Relaxed structures from a DFT study of interstitial H near the interface of HfSiO4 on Si(001)

They can include metastable forms and reference structures, such as a clean host or a free molecule. Learned potentials proposed many of the starting structures, and made any amorphous part.

A periodic cell (H5Hf19O88Si123, charge -1), relaxed in r2SCAN:
235
Lattice="10.8885 0 0 0 10.8885 0 -1.2979 0.0441 32.6726" pbc="T T T"
O 3.581 6.827 0.04
O 9.241 1.442 0.123
O 1.206 3.951 0.054
Si 4.818 5.789 0.43
Si 5.628 10.256 0.446
Si 0.252 5.235 0.461
Si 8.101 2.511 0.627
Si 7.436 8.663 0.622
Si 10.348 0.365 0.678
Si 2.282 2.901 0.746
Si 2.551 7.936 0.725
Si 9.325 4.194 1.728
Si 6.478 1.25 1.758
Si 6.447 6.885 1.785
Si 3.842 4.174 1.901
Si 3.842 9.54 1.851
Si 9.202 9.58 1.872
Si 1.04 1.425 2.035
Si 1.106 6.739 2.064
Si 5.188 2.703 3.138
Si 7.886 5.504 3.084
Si 10.57 8.195 3.231
Si 2.455 10.891 3.225
Si 7.861 0.034 3.265
Si 10.582 2.858 3.285
Si 5.118 8.151 3.279
Si 2.515 5.454 3.397
Si 6.562 4.097 4.489
Si 3.799 1.4 4.553
Si 9.221 1.436 4.592
Si 9.195 6.833 4.563
Si 1.108 9.518 4.596
Si 6.501 9.54 4.598
Si 1.08 4.119 4.684
Si 3.805 6.868 4.727
Si 10.604 0.032 5.9
Si 5.169 0.063 5.905
Si 7.885 2.79 5.95
Si 5.206 5.431 5.925
Si 2.434 2.712 5.98
Si 10.594 5.522 5.966
Si 7.853 8.172 5.963
Si 2.52 8.313 6.071
Si 1.036 1.369 7.327
Si 6.522 1.409 7.278
Si 3.815 4.101 7.296
Si 9.251 4.136 7.328
Si 6.535 6.767 7.339
Si 1.091 6.886 7.296
Si 9.247 9.556 7.277
Si 3.978 9.755 7.541
Si 7.866 0.015 8.624
Si 2.426 5.471 8.627
H 4.927 10.671 8.581
Si 2.354 0.053 8.735
Si -0.304 2.749 8.679
Si 5.159 2.742 8.654
Si 7.894 5.448 8.717
Si 5.179 8.107 8.706
Si -0.298 8.197 8.657
Si 3.813 1.389 10.013
Si 9.201 1.363 10.016
Si 1.098 4.114 10.017
Si 3.765 6.789 10.046
Si 9.246 6.852 10.044
Si 6.521 9.545 10.01
Si 6.495 4.087 10.057
Si 1.03 9.528 10.062
Si 5.173 0.03 11.364
Si 7.835 2.693 11.412
Si 2.498 2.788 11.375
Si -0.26 5.488 11.363
Si 5.133 5.46 11.415
Si 2.416 8.168 11.418
Si 7.885 8.202 11.413
Si -0.336 10.895 11.385
Si 1.1 1.384 12.62
Si 9.238 4.112 12.653
Si 3.827 9.558 12.713
Si 6.472 1.343 12.841
Si 3.821 4.118 12.835
Si 1.065 6.807 12.818
Si 6.496 6.833 12.755
Si 9.223 9.555 12.809
Si -0.237 2.753 13.922
Si 2.433 0.041 13.996
Si 7.848 5.399 14.036
Si 5.164 8.243 14.134
Si 5.146 2.738 14.24
Si 2.463 5.478 14.203
Si -0.322 8.175 14.168
Si 7.84 10.862 14.213
Si 9.314 1.448 15.295
Si 1.048 4.035 15.413
Si 9.085 6.819 15.432
Si 1.15 9.568 15.407
Si 3.66 1.372 15.506
Si 3.855 6.871 15.548
Si 6.598 4.071 15.571
Si 6.513 9.491 15.687
Si -0.129 0.2 16.613
Si -0.506 5.295 16.581
Si 5.621 5.872 16.712
Si 8.351 2.966 16.791
Si 2.737 8.524 16.819
Si 4.89 10.786 16.826
Si 2.01 2.447 16.884
Si 7.317 7.541 16.886
O 9.356 4.198 17.259
O 0.894 1.281 17.398
O 3.843 9.638 17.55
H 9.98 10.339 17.629
O 0.315 6.169 17.681
O 5.351 0.819 18.114
O 8.196 2.044 18.104
H 5.252 5.518 18.106
O 2.076 8.194 18.288
O 2.38 2.986 18.37
O 7.622 7.532 18.506
Hf 0.576 7.16 19.309
O 3.144 0.64 19.627
Si 4.776 0.996 19.608
O -0.321 0.45 19.84
O 9.907 8.558 19.775
Hf 3.189 9.408 19.868
Hf 8.831 1.722 19.95
Hf 1.506 2.089 19.959
O 9.802 5.882 20.014
O -0.125 3.257 20.146
O 4.145 7.727 20.111
O 5.084 2.442 20.238
O 7.507 0.382 20.302
O 4.321 5.041 20.26
O 1.931 6.246 20.335
O 1.267 9.22 20.337
Hf 8.234 7.287 20.363
O 8.313 3.634 20.456
Si -0.235 9.84 20.506
O 5.197 10.533 20.472
Si 9.705 4.384 20.723
Si 3.502 6.362 20.747
Si 4.227 3.61 21.011
O 2.687 3.158 21.089
O 7.592 8.984 21.275
Si 6.616 10.36 21.44
O 7.036 6.221 21.66
O 1.377 0.944 21.887
O 9.331 1.658 22.107
O 3.164 9.756 22.051
O -0.631 9.898 22.07
O 9.952 4.726 22.3
O 3.607 6.558 22.329
O 9.285 7.357 22.356
O 4.889 3.873 22.504
O 5.732 9.244 22.609
Si 2.659 0.29 22.71
O 6.908 0.569 22.652
O 3.827 1.349 22.922
Si 8.016 1.668 23.12
Si 9.65 6.029 23.226
Hf 7.337 8.001 23.198
Hf -0.188 0.391 23.311
Hf 6.54 5.037 23.327
Hf 4.119 8.193 23.316
O 7.334 3.11 23.366
O 5.727 6.964 23.9
O 2.07 7.992 24.019
O 8.239 5.891 24.06
O 1.847 10.896 24.101
Hf 4.563 2.678 24.202
O 0.034 6.179 24.189
O 8.898 0.994 24.352
O 7.835 9.138 24.664
Si 1.336 6.816 24.881
O 5.678 1.303 25.012
O -0.24 10.018 24.953
O 5.613 4.379 25.167
O 2.436 5.662 25.207
O 3.973 9.206 25.157
O 2.998 3.109 25.328
Hf 1.744 9.43 25.725
Hf 8.86 10.32 25.797
Si 2.521 4.388 26.206
O 0.959 7.676 26.202
Si 5.909 1.095 26.576
Si 4.527 9.263 26.685
O 7.445 0.681 26.919
O -1.055 1.178 26.946
O 1.062 4.28 26.932
O 5.655 8.162 27.056
O 5.06 10.726 27.074
Hf 5.706 4.42 27.215
O 1.207 10.638 27.207
O 5.615 2.49 27.298
O 3.585 4.611 27.439
O 8.984 9.17 27.403
O 3.156 9.097 27.512
O 7.627 4.712 27.729
Si 0.21 0.78 27.815
O 1.133 2.02 28.391
O 5.188 6.146 28.637
Si 5.803 7.652 28.615
Hf 8.41 1.099 28.679
Hf 0.599 4.1 28.782
O 9.569 3.205 28.884
Si 8.479 8.889 28.904
Si 8.648 4.6 28.982
O 7.388 7.678 28.99
O 3.542 0.85 29.05
O -0.922 5.61 29.054
O -0.586 0.3 29.177
O 5.253 3.813 29.532
O 7.843 10.266 29.461
Si 2.315 1.7 29.571
O 1.621 5.72 29.635
O 4.911 8.573 29.576
Hf 3.678 5.051 29.701
Hf 3.353 9.785 29.674
O 7.169 2.078 29.773
O -1.081 8.509 29.82
O 2.412 3.312 29.886
O 1.624 8.779 29.927
O 7.722 4.554 30.322
Si 6.546 3.403 30.425
Hf 0.186 7.023 30.414
O 1.582 0.673 30.6
Hf 0.197 10.107 30.746
O 3.975 5.397 31.58
O 3.854 10.266 31.559
O -0.949 6.107 31.72
H 6.554 8.306 31.921
O 6.106 3.197 31.954
O -1.047 10.818 32.024
O 0.395 8.439 32.059
H 1.692 2.247 32.325

A periodic cell (H5Hf19O88Si123, charge -1), relaxed in r2SCAN:
235
Lattice="10.8885 0 0 0 10.8885 0 -1.2979 0.0441 32.6726" pbc="T T T"
O 1.214 3.947 0.049
O 3.572 6.808 0.045
O 9.235 1.432 0.123
Si 4.814 5.778 0.441
Si 5.628 10.258 0.449
Si 0.25 5.224 0.458
Si 8.097 2.503 0.629
Si 7.427 8.661 0.626
Si 10.341 0.358 0.689
Si 2.549 7.924 0.727
Si 2.279 2.893 0.751
Si 9.322 4.19 1.717
Si 6.472 1.252 1.772
Si 6.445 6.881 1.791
Si 3.837 9.536 1.839
Si 3.839 4.157 1.912
Si 9.185 9.579 1.887
Si 1.036 1.418 2.042
Si 1.099 6.731 2.064
Si 7.887 5.491 3.077
Si 2.473 0.005 3.222
Si 5.186 2.697 3.162
Si 10.554 8.182 3.229
Si 7.847 0.034 3.287
Si 10.565 2.853 3.281
Si 5.116 8.163 3.276
Si 2.498 5.435 3.398
Si 6.563 4.104 4.497
Si 3.8 1.398 4.586
Si 9.217 1.435 4.611
Si 9.181 6.824 4.566
Si 1.08 9.538 4.568
Si 6.49 9.537 4.63
Si 1.045 4.116 4.686
Si 3.808 6.857 4.701
Si 10.604 0.032 5.919
Si 5.236 5.481 5.916
Si 5.136 0.032 5.963
Si 2.382 2.694 5.955
Si 7.865 2.781 5.958
Si 10.564 5.511 5.971
Si 2.403 8.207 5.997
Si 7.863 8.176 5.968
H 5.001 2.855 6.193
Si 4.005 3.902 7.116
Si 1.051 1.358 7.346
Si 6.494 1.416 7.293
Si 9.236 4.116 7.336
Si 1.07 6.819 7.345
Si 9.254 9.548 7.288
Si 3.788 9.56 7.345
Si 6.527 6.82 7.355
Si 2.519 5.395 8.539
Si 7.88 0.019 8.619
Si 2.432 0.024 8.718
Si 5.196 2.729 8.731
Si -0.288 2.75 8.699
Si 7.883 5.458 8.723
Si -0.287 8.198 8.663
Si 5.142 8.179 8.705
Si 9.209 1.367 10.022
Si 1.135 4.141 9.987
Si 3.742 6.787 10.011
Si 9.254 6.85 10.046
Si 6.546 9.553 10.028
Si 3.821 1.396 10.06
Si 6.515 4.099 10.099
Si 1.064 9.526 10.057
Si 5.186 0.026 11.393
Si 7.86 2.7 11.43
Si 2.481 2.791 11.381
Si -0.24 5.481 11.357
Si 5.128 5.484 11.406
Si 2.428 8.156 11.419
Si 7.885 8.191 11.42
Si -0.319 10.897 11.375
Si 1.101 1.383 12.63
Si 9.259 4.117 12.663
Si 3.829 9.547 12.72
Si 6.488 1.354 12.85
Si 3.827 4.123 12.825
Si 1.069 6.806 12.819
Si 6.49 6.834 12.765
Si 9.231 9.559 12.8
Si -0.227 2.756 13.936
Si 2.443 0.043 14
Si 7.853 5.399 14.038
Si 5.167 8.246 14.148
Si 5.151 2.746 14.241
Si 2.467 5.477 14.204
Si -0.32 8.175 14.166
Si 7.851 10.865 14.216
Si 9.321 1.45 15.303
Si 1.057 4.037 15.425
Si 9.087 6.822 15.433
Si 1.154 9.57 15.406
Si 3.665 1.378 15.51
Si 6.603 4.075 15.576
Si 3.857 6.869 15.555
Si 6.52 9.496 15.693
Si -0.122 0.201 16.618
Si -0.503 5.299 16.584
Si 5.625 5.873 16.72
Si 8.355 2.969 16.796
Si 2.737 8.524 16.823
Si 4.894 10.79 16.83
Si 2.017 2.449 16.893
Si 7.32 7.543 16.89
O 9.36 4.202 17.262
O 0.902 1.28 17.403
O 3.845 9.64 17.547
H 9.99 10.338 17.635
O 0.315 6.177 17.684
O 5.35 0.822 18.12
O 8.195 2.048 18.109
H 5.258 5.52 18.113
O 2.072 8.204 18.292
O 2.382 2.989 18.379
O 7.624 7.535 18.51
Hf 0.573 7.167 19.313
O 3.141 0.642 19.629
Si 4.773 0.999 19.613
O -0.325 0.453 19.845
O 9.904 8.563 19.78
Hf 3.186 9.411 19.874
Hf 8.827 1.726 19.957
Hf 1.503 2.092 19.966
O 9.8 5.885 20.017
O -0.129 3.26 20.149
O 4.143 7.73 20.11
O 5.079 2.444 20.244
O 7.503 0.385 20.306
O 4.317 5.042 20.264
O 1.929 6.251 20.336
O 1.263 9.223 20.342
Hf 8.231 7.289 20.369
O 8.309 3.639 20.459
Si -0.239 9.844 20.512
O 5.193 10.535 20.476
Si 9.702 4.387 20.727
Si 3.5 6.366 20.748
Si 4.222 3.613 21.017
O 2.683 3.161 21.095
O 7.589 8.987 21.279
Si 6.612 10.363 21.445
O 7.032 6.224 21.665
O 1.374 0.946 21.892
O 9.326 1.661 22.112
O 3.16 9.759 22.056
O -0.635 9.902 22.075
O 9.948 4.729 22.303
O 3.604 6.562 22.33
O 9.281 7.359 22.36
O 4.885 3.877 22.51
O 5.728 9.245 22.612
Si 2.656 0.293 22.715
O 6.905 0.57 22.657
O 3.824 1.352 22.925
Si 8.011 1.669 23.126
Si 9.646 6.031 23.23
Hf 7.333 8.003 23.202
Hf -0.191 0.394 23.318
Hf 6.535 5.039 23.334
Hf 4.115 8.196 23.322
O 7.327 3.11 23.373
O 5.723 6.966 23.905
O 2.068 7.992 24.025
O 8.236 5.893 24.064
O 1.844 10.897 24.106
Hf 4.562 2.677 24.209
O 0.03 6.181 24.192
O 8.895 0.996 24.357
O 7.832 9.14 24.668
Si 1.331 6.817 24.887
O 5.669 1.296 25.018
O -0.243 10.02 24.958
O 5.609 4.38 25.173
O 2.429 5.661 25.214
O 3.971 9.209 25.161
O 2.995 3.11 25.332
Hf 1.743 9.43 25.731
Hf 8.857 10.321 25.803
Si 2.516 4.387 26.212
O 0.953 7.678 26.206
Si 5.903 1.091 26.583
Si 4.524 9.259 26.69
O 7.441 0.683 26.923
O 1.057 4.276 26.937
O -1.059 1.175 26.953
O 5.649 8.154 27.059
O 5.06 10.719 27.086
Hf 5.699 4.417 27.224
O 1.205 10.639 27.211
O 5.604 2.487 27.3
O 3.579 4.611 27.445
O 8.979 9.168 27.406
O 3.15 9.094 27.514
O 7.621 4.706 27.736
Si 0.206 0.777 27.824
O 1.126 2.018 28.401
O 5.183 6.143 28.647
Si 5.799 7.648 28.62
Hf 8.407 1.094 28.684
Hf 0.594 4.097 28.788
O 9.563 3.2 28.891
Si 8.476 8.886 28.909
Si 8.642 4.593 28.989
O 7.384 7.674 28.993
O 3.533 0.851 29.055
O -0.928 5.604 29.058
O -0.589 0.294 29.185
O 5.246 3.808 29.534
O 7.838 10.261 29.466
Si 2.308 1.698 29.582
O 1.616 5.718 29.638
O 4.908 8.573 29.578
Hf 3.673 5.048 29.711
Hf 3.352 9.787 29.679
O 7.161 2.073 29.771
O -1.083 8.505 29.822
O 2.405 3.311 29.895
O 1.623 8.781 29.933
O 7.715 4.546 30.329
Si 6.538 3.396 30.428
Hf 0.181 7.019 30.418
O 1.576 0.673 30.611
Hf 0.194 10.103 30.755
O 3.972 5.386 31.591
O 3.859 10.274 31.558
O -0.954 6.099 31.72
H 6.555 8.305 31.927
O 6.096 3.182 31.955
O -1.055 10.8 32.038
O 0.393 8.428 32.061
H 1.695 2.235 32.336

A periodic cell (H5Hf19O88Si123, charge -1), relaxed in r2SCAN:
235
Lattice="10.8885 0 0 0 10.8885 0 -1.2979 0.0441 32.6726" pbc="T T T"
O 9.233 1.433 0.128
O 1.191 3.945 0.058
O 3.573 6.813 0.053
Si 4.811 5.776 0.44
Si 0.238 5.231 0.46
Si 5.622 10.248 0.451
Si 8.093 2.503 0.632
Si 7.425 8.65 0.625
Si 10.341 0.356 0.684
Si 2.263 2.887 0.743
Si 2.545 7.929 0.728
Si 9.314 4.185 1.734
Si 6.468 1.243 1.763
Si 6.439 6.875 1.796
Si 3.833 4.145 1.896
Si 3.837 9.531 1.856
Si 9.19 9.572 1.872
Si 1.028 1.419 2.046
Si 1.094 6.736 2.059
Si 7.873 5.489 3.096
Si 5.17 2.679 3.155
Si 10.55 8.18 3.228
Si 2.458 10.891 3.229
Si 7.848 0.025 3.264
Si 10.573 2.858 3.295
Si 5.123 8.157 3.288
Si 2.494 5.428 3.371
Si 6.544 4.082 4.504
Si 3.789 1.38 4.593
Si 9.203 1.43 4.587
Si 9.181 6.82 4.57
Si 1.074 9.532 4.578
Si 6.501 9.546 4.623
Si 1.082 4.109 4.69
Si 3.813 6.819 4.684
Si 10.575 0.038 5.909
Si 5.129 0.018 5.974
Si 2.428 2.7 6.004
Si 7.86 2.763 5.96
Si 5.198 5.425 5.95
Si 10.568 5.492 5.959
Si 2.416 8.174 5.979
Si 7.854 8.171 5.967
Si 0.989 1.395 7.317
Si 6.499 1.39 7.314
Si 3.806 4.089 7.315
Si 9.219 4.126 7.333
Si 1.035 6.843 7.328
Si 6.53 6.79 7.348
Si 3.82 9.49 7.322
Si 9.245 9.547 7.289
H 3.542 1.15 7.454
Si 2.62 0.215 8.509
Si 7.879 0.02 8.641
Si 2.434 5.475 8.641
Si -0.33 2.755 8.693
Si 5.177 2.765 8.689
Si 7.904 5.48 8.723
Si 5.155 8.145 8.698
Si -0.254 8.254 8.688
Si 9.204 1.369 10.041
Si 1.096 4.114 10.02
Si 9.275 6.884 10.035
Si 6.533 9.55 10.032
Si 1.165 9.638 9.975
Si 3.858 1.439 10.085
Si 6.521 4.113 10.069
Si 3.758 6.815 10.058
Si -0.29 10.886 11.345
Si 5.19 0.041 11.405
Si 7.847 2.711 11.427
Si 2.488 2.793 11.403
Si -0.25 5.505 11.367
Si 5.14 5.478 11.414
Si 2.402 8.204 11.401
Si 7.894 8.203 11.418
Si 1.093 1.383 12.628
Si 9.25 4.128 12.662
Si 3.825 9.557 12.718
Si 3.827 4.134 12.838
Si 1.079 6.829 12.813
Si 6.496 6.844 12.763
Si 9.245 9.579 12.789
Si 6.495 1.361 12.86
Si -0.229 2.767 13.93
Si 2.439 0.051 14.001
Si 7.854 5.412 14.042
Si 5.169 8.257 14.144
Si 5.15 2.751 14.247
Si 2.468 5.495 14.206
Si -0.318 8.189 14.161
Si 7.864 10.874 14.218
Si 9.326 1.463 15.306
Si 1.057 4.049 15.42
Si 9.091 6.836 15.431
Si 1.153 9.581 15.41
Si 3.663 1.385 15.511
Si 6.602 4.084 15.576
Si 3.861 6.881 15.555
Si 6.524 9.507 15.69
Si -0.119 0.214 16.623
Si -0.501 5.31 16.582
Si 5.628 5.886 16.719
Si 8.357 2.981 16.795
Si 2.739 8.535 16.822
Si 4.896 10.799 16.829
Si 2.017 2.461 16.892
Si 7.323 7.555 16.887
O 9.359 4.216 17.261
O 0.905 1.292 17.414
O 3.847 9.65 17.55
H 9.986 10.354 17.637
O 0.317 6.187 17.682
O 5.352 0.832 18.118
O 8.196 2.061 18.109
H 5.261 5.535 18.114
O 2.076 8.211 18.292
O 2.385 3.004 18.377
O 7.625 7.546 18.509
Hf 0.574 7.176 19.311
O 3.141 0.651 19.627
Si 4.774 1.008 19.611
O -0.326 0.463 19.845
O 9.904 8.571 19.779
Hf 3.187 9.419 19.868
Hf 8.827 1.735 19.955
Hf 1.503 2.099 19.958
O 9.801 5.894 20.015
O -0.13 3.268 20.146
O 4.143 7.739 20.112
O 5.08 2.453 20.242
O 7.503 0.394 20.305
O 4.316 5.051 20.262
O 1.929 6.259 20.336
O 1.264 9.234 20.339
Hf 8.232 7.298 20.365
O 8.309 3.648 20.461
Si -0.238 9.853 20.511
O 5.193 10.544 20.474
Si 9.703 4.396 20.725
Si 3.499 6.374 20.747
Si 4.221 3.621 21.014
O 2.682 3.167 21.091
O 7.589 8.995 21.277
Si 6.612 10.371 21.442
O 7.032 6.232 21.663
O 1.373 0.955 21.889
O 9.325 1.67 22.112
O 3.16 9.767 22.054
O -0.635 9.909 22.074
O 9.95 4.737 22.301
O 3.603 6.569 22.33
O 9.281 7.367 22.359
O 4.883 3.885 22.507
O 5.727 9.253 22.61
Si 2.655 0.301 22.712
O 6.904 0.577 22.656
O 3.823 1.359 22.924
Si 8.01 1.677 23.125
Si 9.646 6.039 23.229
Hf 7.332 8.011 23.199
Hf -0.191 0.403 23.315
Hf 6.534 5.048 23.329
Hf 4.114 8.204 23.318
O 7.323 3.117 23.372
O 5.723 6.973 23.902
O 2.066 7.999 24.023
O 8.235 5.898 24.061
O 1.843 10.905 24.104
Hf 4.565 2.684 24.204
O 0.029 6.187 24.192
O 8.893 1.003 24.356
O 7.831 9.146 24.667
Si 1.331 6.824 24.885
O 5.671 1.304 25.017
O -0.243 10.027 24.956
O 5.61 4.387 25.173
O 2.429 5.668 25.214
O 3.969 9.214 25.16
O 2.998 3.117 25.329
Hf 1.741 9.437 25.726
Hf 8.856 10.328 25.799
Si 2.517 4.393 26.21
O 0.954 7.685 26.204
Si 5.904 1.097 26.581
Si 4.523 9.265 26.688
O 7.442 0.688 26.922
O 1.059 4.28 26.936
O -1.058 1.182 26.952
O 5.648 8.159 27.058
O 5.061 10.725 27.082
Hf 5.701 4.423 27.22
O 1.205 10.642 27.21
O 5.606 2.493 27.301
O 3.579 4.615 27.444
O 8.979 9.176 27.405
O 3.151 9.1 27.514
O 7.622 4.711 27.735
Si 0.207 0.782 27.821
O 1.13 2.021 28.398
O 5.185 6.146 28.645
Si 5.798 7.653 28.618
Hf 8.407 1.099 28.683
Hf 0.595 4.1 28.786
O 9.565 3.205 28.891
Si 8.475 8.891 28.906
Si 8.643 4.598 28.988
O 7.383 7.679 28.991
O 3.539 0.852 29.055
O -0.927 5.609 29.056
O -0.589 0.3 29.182
O 5.248 3.812 29.538
O 7.838 10.267 29.466
Si 2.312 1.7 29.576
O 1.616 5.719 29.64
O 4.907 8.575 29.578
Hf 3.675 5.05 29.708
Hf 3.348 9.786 29.676
O 7.165 2.078 29.775
O -1.086 8.508 29.822
O 2.408 3.312 29.893
O 1.619 8.778 29.926
O 7.718 4.553 30.328
Si 6.541 3.401 30.43
Hf 0.179 7.021 30.415
O 1.582 0.668 30.602
Hf 0.194 10.105 30.749
O 3.971 5.393 31.588
O 3.847 10.26 31.563
O -0.956 6.103 31.72
H 6.542 8.291 31.924
O 6.102 3.191 31.959
O -1.049 10.813 32.032
O 0.396 8.434 32.059
H 1.658 2.228 32.317

A periodic cell (H5Hf19O88Si123, net moment 1 μB), relaxed in r2SCAN:
235
Lattice="10.8885 0 0 0 10.8885 0 -1.2979 0.0441 32.6726" pbc="T T T"
O 9.248 1.439 0.132
O 1.213 3.948 0.059
O 3.599 6.829 0.06
Si 0.258 5.234 0.45
Si 4.832 5.786 0.425
Si 5.635 10.254 0.436
Si 8.109 2.512 0.624
Si 7.444 8.661 0.616
Si 10.356 0.36 0.678
Si 2.291 2.9 0.745
Si 2.557 7.937 0.716
Si 9.335 4.192 1.724
Si 6.484 1.249 1.752
Si 6.46 6.881 1.781
Si 3.849 9.54 1.844
Si 3.851 4.174 1.901
Si 9.204 9.58 1.873
Si 1.047 1.425 2.033
Si 1.112 6.739 2.055
Si 5.198 2.701 3.135
Si 7.896 5.5 3.08
Si 2.47 0.006 3.217
Si 10.57 8.184 3.221
Si 7.865 0.037 3.263
Si 10.587 2.857 3.281
Si 5.132 8.157 3.267
Si 2.511 5.45 3.39
Si 6.571 4.093 4.487
Si 3.805 1.403 4.552
Si 9.227 1.437 4.591
Si 9.198 6.827 4.56
Si 1.095 9.539 4.574
Si 6.514 9.535 4.596
Si 1.085 4.113 4.681
Si 3.837 6.849 4.705
Si 10.605 0.037 5.907
Si 5.168 0.051 5.904
Si 5.22 5.423 5.933
Si 2.443 2.714 5.976
Si 7.888 2.784 5.95
Si 10.586 5.504 5.957
Si 2.44 8.22 6.003
Si 7.864 8.171 5.959
Si 1.05 1.371 7.323
Si 6.522 1.401 7.282
Si 3.821 4.096 7.295
Si 9.249 4.127 7.333
Si 6.544 6.776 7.335
Si 1.064 6.851 7.324
Si 9.249 9.555 7.276
Si 3.881 9.649 7.417
H 4.75 10.527 8.49
Si 2.438 5.462 8.637
Si 7.871 10.899 8.631
Si 2.373 0.046 8.732
Si -0.295 2.745 8.685
Si 5.162 2.739 8.66
Si 7.894 5.449 8.722
Si 5.181 8.121 8.703
Si -0.302 8.202 8.666
Si 3.803 1.405 10.034
Si 9.204 1.365 10.02
Si 1.1 4.112 10.023
Si 3.763 6.799 10.049
Si 9.249 6.848 10.05
Si 6.544 9.529 10.032
Si 6.501 4.084 10.061
Si 1.044 9.52 10.066
Si 5.174 0.027 11.37
Si 7.842 2.695 11.416
Si 2.49 2.792 11.393
Si -0.257 5.486 11.37
Si 5.139 5.463 11.412
Si 2.417 8.164 11.43
Si 7.893 8.189 11.43
Si -0.328 10.897 11.381
Si 1.098 1.381 12.63
Si 9.241 4.112 12.66
Si 3.826 9.555 12.719
Si 6.477 1.347 12.839
Si 3.826 4.124 12.838
Si 1.065 6.803 12.825
Si 6.493 6.829 12.766
Si 9.23 9.557 12.811
Si -0.237 2.755 13.929
Si 2.435 0.04 14.002
Si 7.85 5.397 14.044
Si 5.164 8.243 14.142
Si 5.148 2.74 14.242
Si 2.464 5.478 14.21
Si -0.322 8.173 14.171
Si 7.84 10.863 14.212
Si 9.31 1.449 15.295
Si 1.048 4.036 15.419
Si 9.083 6.82 15.434
Si 1.149 9.565 15.406
Si 3.66 1.377 15.507
Si 6.599 4.071 15.577
Si 3.852 6.873 15.555
Si 6.515 9.494 15.688
Si -0.135 0.195 16.608
Si -0.504 5.301 16.588
Si 5.619 5.873 16.716
Si 8.353 2.967 16.797
Si 2.733 8.528 16.827
Si 4.891 10.79 16.828
Si 2.007 2.445 16.888
Si 7.316 7.543 16.89
O 9.357 4.202 17.255
O 0.892 1.276 17.376
O 3.844 9.64 17.534
H 9.975 10.335 17.625
O 0.318 6.181 17.677
O 5.35 0.821 18.113
O 8.197 2.04 18.102
H 5.246 5.517 18.107
O 2.065 8.21 18.289
O 2.37 2.984 18.371
O 7.622 7.538 18.504
Hf 0.571 7.167 19.316
O 3.14 0.644 19.621
Si 4.773 1.001 19.609
O -0.323 0.453 19.839
O 9.902 8.565 19.775
Hf 3.185 9.417 19.893
Hf 8.828 1.724 19.958
Hf 1.506 2.099 19.979
O 9.8 5.887 20.01
O -0.126 3.263 20.148
O 4.144 7.733 20.092
O 5.08 2.448 20.233
O 7.501 0.387 20.303
O 4.323 5.047 20.253
O 1.934 6.252 20.328
O 1.26 9.217 20.347
O 8.311 3.639 20.45
Hf 8.231 7.292 20.369
Si -0.24 9.845 20.511
O 5.191 10.538 20.474
Si 9.701 4.39 20.723
Si 3.505 6.37 20.738
Si 4.231 3.62 21.01
O 2.69 3.17 21.093
O 7.588 8.989 21.276
Si 6.611 10.365 21.444
O 7.034 6.226 21.659
O 1.377 0.95 21.888
O 9.325 1.664 22.107
O 3.161 9.762 22.055
O -0.638 9.907 22.073
O 9.946 4.732 22.298
O 3.611 6.572 22.319
O 9.284 7.362 22.352
O 4.892 3.882 22.502
O 5.727 9.247 22.61
Si 2.658 0.297 22.715
O 6.905 0.573 22.655
O 3.827 1.354 22.919
Si 8.012 1.672 23.123
Si 9.65 6.036 23.226
Hf 7.337 8.006 23.201
Hf -0.191 0.398 23.316
Hf 6.542 5.042 23.328
Hf 4.121 8.194 23.326
O 7.329 3.114 23.37
O 5.727 6.967 23.904
O 2.071 7.996 24.021
O 8.239 5.902 24.059
O 1.844 10.903 24.104
Hf 4.566 2.681 24.199
O 0.035 6.184 24.186
O 8.897 0.999 24.353
O 7.832 9.144 24.665
Si 1.336 6.82 24.882
O 5.673 1.305 25.016
O -0.24 10.023 24.956
O 5.614 4.384 25.168
O 2.437 5.666 25.209
O 3.968 9.213 25.165
O 3.004 3.113 25.328
Hf 1.739 9.434 25.724
Hf 8.857 10.325 25.797
Si 2.523 4.391 26.204
O 0.96 7.679 26.203
Si 5.907 1.099 26.58
Si 4.527 9.269 26.69
O 7.443 0.684 26.92
O -1.056 1.182 26.948
O 1.064 4.281 26.93
O 5.655 8.167 27.062
O 5.059 10.731 27.083
Hf 5.709 4.424 27.21
O 1.205 10.633 27.217
O 5.62 2.496 27.304
O 3.584 4.613 27.443
O 8.981 9.175 27.404
O 3.16 9.099 27.525
O 7.627 4.719 27.73
Si 0.209 0.782 27.816
O 1.133 2.021 28.393
O 5.189 6.146 28.64
Si 5.803 7.653 28.619
Hf 8.408 1.102 28.677
Hf 0.6 4.1 28.777
O 9.57 3.213 28.884
Si 8.475 8.895 28.904
Si 8.648 4.606 28.981
O 7.387 7.681 28.997
O 3.539 0.849 29.057
O -0.921 5.617 29.055
O -0.588 0.307 29.181
O 5.252 3.812 29.541
O 7.841 10.271 29.466
Si 2.313 1.701 29.574
O 1.622 5.723 29.635
O 4.91 8.569 29.586
Hf 3.681 5.05 29.693
Hf 3.352 9.78 29.659
O 7.175 2.081 29.784
O -1.083 8.514 29.819
O 2.41 3.314 29.889
O 1.619 8.778 29.923
O 7.724 4.56 30.325
Si 6.55 3.408 30.425
Hf 0.182 7.023 30.393
O 1.578 0.678 30.607
Hf 0.199 10.108 30.736
O 3.981 5.393 31.582
O 3.854 10.266 31.558
O -0.945 6.108 31.719
H 6.571 8.301 31.92
O 6.115 3.204 31.96
O -1.04 10.804 32.036
O 0.404 8.435 32.056
H 1.711 2.245 32.332
